Compound  Space group  Case  Theory  Remark  Result
rhombohedral Cu$_2$MgSe$_2$(11-20) surface  No. 166  film 11.7 angstroms in thickness  HSE06  -  calculated band gap 1.58 eV
Au5Ag2  C2/c  (001) surface, 3.7 Å film  PBEsol  -  work function 4.82 eV
rhombohedral Sc$_2$SbTe  No. 166  neutral antisite tellurium on the scandium sublattice (Te$_{\mathrm{Sc}}$), 28 atoms/cell  r2SCAN  -  density of states within about 0.4 eV of the Fermi level 0.433 states/eV per atom
tetragonal ScMgNO  No. 123  cadmium atom occupying a scandium lattice site (Cd$_{\mathrm{Sc}}$), 1 out of 8  PBEsol  -  calculated widest gap near the Fermi level 1.279 eV; calculated gap between filled and empty levels 0.000 eV
tetragonal Pd$_2$ZrSr(110) surface  No. 123  film 7.2 angstroms in thickness  LDA  doubtful: it includes the strain energy of another functional's geometry  surface energy 1.19 J/m²
monoclinic Zr$_3$ScY$_2$N$_6$(010) surface  No. 12  film 14.7 angstroms in thickness  r2SCAN+SOC  doubtful: it includes the strain energy of another functional's geometry  surface energy 2.51 J/m²
cubic WFr$_2$F$_6$  No. 225  -  PBEsol  doubtful: the average over energy may be far from the value at the Fermi level itself, and can even change the other way  density of states within about 0.4 eV of the Fermi level 0.934 states/eV per atom
La2H5  I41/amd  (110) surface, 7.8 Å film  r2SCAN  doubtful: it includes the strain energy of another functional's geometry  surface energy 0.88 J/m²
orthorhombic In$_3$AlMo$_2$Sc  No. 42  -  r2SCAN  -  mean distance from In to its 9 nearest neighbours 2.895 Å
hexagonal AlPt$_5$(10-10) surface  No. 189  film 12.4 angstroms in thickness  r2SCAN  -  surface energy 1.98 J/m²
Pb3SSe2  P21/m  neutral Pb vacancy (next to 3 S and 3 Se), 24-atom cell, from the pure elements  r2SCAN  -  formation energy 2.57 eV
tetragonal MnRaSbF(100) surface  No. 129  film 9.0 angstroms in thickness  HSE06  not the ground state; doubtful: it includes the strain energy of another functional's geometry  surface energy 0.97 J/m²